Computed values

According to r2SCAN+rVV10, amorphous Al39Ta31Ti30 oxide (remark: a learned potential made the glass) has a mass per unit volume of 5.294 g/cm³, an elastic modulus of 127 GPa, a ⟨CN_cation⟩ of 5.34, an average bond length of 1.914 Å and a per-atom formation energy of -3.16 eV atom⁻¹.
At the r2SCAN+rVV10 level, amorphous Ge32Si10Te58 (remark: a learned potential made the glass) shows a mass per unit volume of 5.093 g/cm³, an elastic modulus of 23.1 GPa, a ⟨CN⟩ of 2.81, an average bond length of 2.636 Å and a per-atom formation energy of 0.0501 eV atom⁻¹.
At the r2SCAN with HSE06's shift level, amorphous SiOxNy (O:N = 58:42) (remark: a learned potential made the glass) shows a calculated Tauc gap energy ET of 5.30 eV and an index of refraction (n) for 633 nm light of 1.678.
At the DFT-r2SCAN level, amorphous Si67Al24Y9 oxynitride with 22% N (remark: a learned potential made the glass) shows a total dielectric constant (electronic + ionic) of 7.00.
At the r2SCAN with HSE06's shift level, amorphous B0.45Al0.32Y0.23O1.5 (remark: a learned potential made the glass) shows a calculated Tauc gap energy ET of 6.46 eV and an index of refraction (n) for 633 nm light of 1.684.
At the DFT-r2SCAN level, amorphous Ta0.38Zr0.32Hf0.3O2.19 (remark: a learned potential made the glass) shows a total dielectric constant (electronic + ionic) of 19.6.
At the DFT-r2SCAN level, amorphous Ge0.37Te0.26Se0.37 (remark: a learned potential made the glass) shows a total dielectric constant (electronic + ionic) of 15.3.
According to DFT-r2SCAN, amorphous Si44N32C24 at 2.489 g/cm³ (remark: a learned potential made the glass) has a total dielectric constant (electronic + ionic) of 9.33.
At the a learned potential level, amorphous As0.19Te0.81 shows a density (d) of 5.685 g/cm³, a number density (ρN) of 29.12 atoms/nm³ and a ⟨r⟩ of 2.562.
According to r2SCAN with HSE06's shift, amorphous Ge29Sb23In7Te41 (remark: a learned potential made the glass; this method failed a lab check: Tauc gap, between like materials) has a calculated Tauc gap energy ET of 0.440 eV.
According to DFT-HSE06, amorphous Si0.39Sr0.39Ta0.22O1.72 (remark: a learned potential made the glass) has a calculated band gap including tail states of 5.29 eV.
According to r2SCAN+rVV10, amorphous Si0.74Ba0.26O1.74 (remark: a learned potential made the glass) has a mass per unit volume of 3.305 g/cm³, an elastic modulus of 58.4 GPa, a ⟨CN_cation⟩ of 4.95, an average bond length of 2.114 Å and a per-atom formation energy of -3.09 eV atom⁻¹.
At the r2SCAN with HSE06's shift level, amorphous Ge0.28As0.28Te0.23Se0.21 (remark: a learned potential made the glass) shows an index of refraction (n) for 1550 nm light of 3.662.
At the r2SCAN with HSE06's shift level, amorphous Zr0.46Hf0.34Sc0.2O1.9 (remark: a learned potential made the glass) shows a calculated Tauc gap energy ET of 5.29 eV and an index of refraction (n) for 633 nm light of 2.109.
According to r2SCAN with HSE06's shift, amorphous Ge0.33Si0.08Se0.29S0.3 (remark: a learned potential made the glass) has an index of refraction (n) for 1550 nm light of 2.587.
At the r2SCAN+rVV10 level, amorphous Hf0.45Nb0.29Zr0.26O2.145 (remark: a learned potential made the glass) shows a mass per unit volume of 6.976 g/cm³, an elastic modulus of 132 GPa, a ⟨CN_cation⟩ of 6.36, an average bond length of 2.087 Å and a per-atom formation energy of -3.43 eV atom⁻¹.